Simulation summary

According to GGA-PBE, Mg2Au3Zn (R-3m) (remark: without LO-TO splitting) has a highest-frequency Γ mode without LO–TO splitting of 281 cm^-1.